First-principles data

| Compound | Symmetry | System | measured | Theory | Remark | Result |
|---|---|---|---|---|---|---|
| orthorhombic Sc₁₀Ga₃Sb₃ | Amm2, No. 38 | - | - | r2SCAN | - | mass density 4.85 g/cc; formation energy with respect to competing phases -10 meV per atom; cohesive energy Ec 4.34 eV atom⁻¹; DOS at the Fermi level 0.61 per eV per atom |
| Ti3PtC | Imma | - | - | r2SCAN | - | ΔHf -0.94 eV atom⁻¹ |
| rhombohedral Cd₄ZnO₅ | R3m, No. 160 | - | - | r²SCAN+rVV10 | - | shear modulus μ 15 GPa; E 42 GPa |
| (101) tetragonal LuAgS₂ surface | I4₁/amd, No. 141 | - | - | r²SCAN+rVV10 | - | surface energy 0.64 J/m^2 |
| L11 PdAg | - | - | - | r2SCAN | - | bulk modulus 143 GPa |
| monoclinic La₇Ir₅ | C2/m, No. 12 | - | - | r²SCAN+rVV10 | - | equilibrium crystal shape (ECS) elongation 1.05; degree of flatness of the equilibrium particle shape 1.1; surface area fraction of the dominant form on the equilibrium crystal shape 25 %; weighted surface energy of the Wulff shape 1.039 J/m^2; E_form (5 nm NP) -0.459 eV atom⁻¹; Wulff crystal sphericity 0.93 |
| CuMg2InSe4 | Cm | - | - | HSE06 with spin-orbit coupling where it matters, at 300 K | - | m*_DOS,h (HSE06) 1.53 m_e |
| triclinic Bi₂₄NbSb₇Te₄₈ | P1, No. 1 | - | - | r²SCAN+rVV10 | - | mass density 7.05 g/cc; formation energy with respect to competing phases 66 meV per atom; cohesive energy Ec 2.78 eV atom⁻¹ |
| Zr2PbC | P63/mmc | - | - | r²SCAN+rVV10 | - | mean atomic volume 18.5 A^3/atom |
| (100) CuAu-I ordered InGaAs₂ surface | P-4m2, No. 115 | - | - | HSE06, as a correction to r²SCAN+rVV10 | - | E_vac − E_VBM (HSE06) 5.17 eV; depth of the HSE06 conduction band edge below the vacuum level at the most stable surface 4.46 eV |
| alpha-dysprosium(III) sulfide | - | - | - | r2SCAN | 4f moments left out | magnetic moment per atom 0.00 μ_B/atom |
| Ca4FeO6 | R-3c | (10-11) surface | - | r2SCAN | - | surface energy 0.96 J/m^2 |
| cubic (NH₄)₈Ge(TeBr₆)₃Br₆ | Pm-3m, No. 221 | - | - | a learned potential, harmonic, on a structure that the potential relaxed and DFT didn't | - | MLIP-predicted lowest ω_opt(Γ) (< 0 if imaginary) -101 cm-1; highest Γ-point phonon frequency without LO-TO splitting (machine-learning potential) 3444 cm-1; phonon ω_min over cell-doubling q (ML potential, < 0 if imaginary) -100 cm-1; wavenumber of the largest imaginary mode from a machine-learned force field (written as negative, 0 if absent) -101 cm-1; highest phonon frequency from a machine-learned interatomic potential 3444 cm-1 |
| monoclinic Nd₄SmN₄ | C2/m, No. 12 | - | - | r2SCAN | 4f moments left out | site magnetic moment (max.) 0.02 μ_B; Js 0.03 T; absolute spin polarisation at the Fermi level 10 % |
| monoclinic Cd₂Zn₂TeSe₃ | C2, No. 5 | - | - | HSEsol | - | optical dielectric constant 6.54; lowest Γ-point optical vibrational wavenumber 51 cm-1; highest zone-centre vibrational frequency including the LO shift 236 cm-1 |
| hexagonal LiAuGa | P6₃/mmc, No. 194 | - | - | r2SCAN | - | shear modulus μ 29 GPa; E 78 GPa |
| rhombohedral Bi₅CoFe₄O₁₅ | R3c, No. 161 | - | - | r2SCAN | - | bulk modulus 119 GPa |
| orthorhombic MgB₇ (magnesium heptaboride) | Imma, No. 74 | N interstitial (Nᵢ) | - | r2SCAN | may include the filling of a band | N binding energy (one added atom) 0.33 eV |
| monoclinic CoPt₃Si₄ | P2₁/m, No. 11 | NSP calculation | - | r2SCAN | - | mass density 11.11 g/cc; cohesive energy Ec 5.69 eV atom⁻¹; DOS at the Fermi level 0.259 per eV per atom |
| HgZn2Te3 | Cc | - | - | the study of doping limits (r²SCAN+rVV10, against HSE06's band edges) | - | E_CBM − E_pin for n-type doping 0.32 eV; p-type pinning level E_pin − E_VBM -0.45 eV; doping limit (lesser of n-type and p-type) -0.45 eV |
| Y2Zn3 | Immm | (013) surface | - | r2SCAN | - | work function 3.54 eV |
| Zr3Ni | Cmcm | - | - | r2SCAN | - | mass density 6.93 g/cc; formation energy with respect to competing phases 5 meV per atom; cohesive energy Ec 5.64 eV atom⁻¹; DOS at the Fermi level 1.11 per eV per atom |
| (015) orthorhombic Gd₄C₂Cl₅ surface | Immm, No. 71 | - | - | r2SCAN | - | surface energy 0.33 J/m^2 |
| trigonal Rb₁₆K₇TlRh₈Cl₄₈ | P-3m1, No. 164 | - | - | HSEsol | - | mean atomic volume 32.3 A^3/atom |
| alpha-LiAlO2 | R-3m | (10-14) surface | - | r2SCAN | - | E_vac − E_VBM 6.19 eV |
| Nb2Cr2C3 | R-3m | - | - | r2SCAN | - | mean atomic volume 11.3 A^3/atom |
| hexagonal LuScO₃ (lutetium scandate) | P6₃cm, No. 185 | neutral missing O atom (VO), O-rich conditions | - | r2SCAN | - | ΔEf 6.68 eV |
| orthorhombic La₃Zn₃Ga₂ | Cmcm, No. 63 | - | - | r²SCAN+rVV10 | - | mass density 6.70 g/cc; formation energy with respect to competing phases 25 meV per atom; cohesive energy Ec 3.50 eV atom⁻¹; DOS at the Fermi level 0.59 per eV per atom |
| A15 Mo₃Al | Pm-3n, No. 223 | - | density = 8.2 g/cm³ | r2SCAN | - | mass density 8.64 g/cc; formation energy with respect to competing phases -128 meV per atom; cohesive energy Ec 5.38 eV atom⁻¹; DOS at the Fermi level 0.43 per eV per atom |
| Li8BaPd4 | I4/mmm | - | - | r2SCAN | - | shear modulus μ 17 GPa; E 44 GPa |
| monoclinic La₂GaN₃ | C2/c, No. 15 | - | - | HSE06 | - | calculated Eg^dir 2.79 eV |
| tetragonal Hf₂TiN₃ | I4/mmm, No. 139 | S interstitial (Sᵢ) | - | r2SCAN | with the framework broken | S binding energy (one added atom) -4.99 eV |